Q: What does scalar-relativistic MP2 give for the Mg + Ca system (two neutral atoms in free space) (lowest electronic state found, spin-unrestricted) (remark: unlike r2SCAN's)?
A: The number of excess majority-spin electrons at a distance of 2.2 Å is 2.

Task: estimate the r2SCAN+rVV10 result for Si(OEt)4 adsorbed on amorphous Al2O3 with 7.2 F per nm² (coverage 0.45 per nm², intact) (remark: one small patch, and a learned potential made the glass; the surface is metastable, as it has a lower form).
Answer: length of the shortest adsorbate-to-surface O-Al bond 1.95 Å, largest-magnitude change in C-O bond length on adsorption (signed) 0.069 Å, largest-magnitude change in Si-O bond length on adsorption (signed) 0.054 Å and largest adsorption-induced change in C-C bond length -0.013 Å

Q: What does r2SCAN+rVV10 give for substrate-free 1L-GaSe with one adsorbed O atom (remark: the same atoms are lower as another defect; such values missed their lab check)?
A: The acceptor ionization energy (0/−1) is 2.78 eV, the E_CBM - E(0/−1) is -0.19 eV, the defect level ε(0/-1) with respect to the vacuum level is -3.30 eV, the E(−1/−2) - E_VBM is 2.95 eV, the E_CBM - E(−1/−2) is -0.36 eV and the defect level ε(-1/-2) with respect to the vacuum level is -3.13 eV.

Task: estimate the DFT (LDA) result for ZrO2 with the monoclinic P21/c structure, Mg acceptors on 3.12% of the cation sublattice, O-site vacancies (1.56%) providing charge compensation (clamped to the polar phase's (111) plane at +2% biaxial strain, in its own lowest orientation, one quasi-random Zr31MgO63 cell) (remark: not checked against measurements).
Answer: pseudocubic lattice parameter, shortest axis 4.924 Å, middle pseudocubic lattice parameter 5.076 Å and largest of the three pseudocubic cell lengths 5.289 Å

Q: What does optB88-vdW//r2SCAN+rVV10 give for bis(cyclopentadienyl)dimethylhafnium adsorbed on a full inhibitor layer of butanal (bound by butanal → C4H8O*; 0.9 per nm²) on amorphous Si3N4 with 4.3×10¹⁴ cm⁻² NH2 and 4.3×10¹⁴ cm⁻² NH (1.16 nm² cell) (remark: not checked against measurements; one patch of a glass that a learned potential made; the slab has a lower form)?
A: The ΔE_ads for the molecularly adsorbed state (negative = stable) is -1.10 eV.

Q: What does ωB97X-D3(BJ) give for gaseous P(NCO)3 (name: tris(isocyanato)phosphine)?
A: The Hirshfeld charge q(P) is 0.38 e and the Hirshfeld charge on each isocyanato ligand is -0.12 e.

Q: What does DFT (r2SCAN) give for an O atom (bonded to 4 In; 2.67 Å from the defect) at an O vacancy (charge +2; the missing O was bonded to 2 In and 2 Zn; nearest metals Zn at 1.9 Å, In at 2.2 Å, In at 2.3 Å, Zn at 2.5 Å and In at 3.6 Å) in In-Ga-Zn oxide (amorphous, 3:1:2 metal atomic ratio) (remark: such values missed their lab check; a learned potential made the glass)?
A: The ¹⁷O quadrupole coupling C_Q (eQV_zz/h) is -2.32 MHz and the quadrupolar asymmetry parameter ηQ is 0.81.

Q: What does transition-state theory on optB88-vdW//r2SCAN+rVV10 give for the reaction O-H* + MoCl5 → O-MoCl4* + HCl at a full inhibitor layer of acetic acid (bound by AcOH + OH* → C2H3O2* + H2O; 4.5 per nm²), less one molecule per cell, on hydroxylated m-ZrO2(-111) with 4.5 × 10¹⁴ bridging OH/cm² (1.33 nm² cell, gas at 10 Pa) (remark: not checked against measurements; an unconfirmed saddle; with estimated vibrations)?
A: The log10 of the site-normalised net rate (s⁻¹) at 250 °C, parallel reactions not considered is 2.6, the log10 of the site-normalised net rate (s⁻¹) at 400 °C, parallel reactions not considered is 1.9 and the log10 of the site-normalised net rate (s⁻¹) at 550 °C, parallel reactions not considered is 1.5.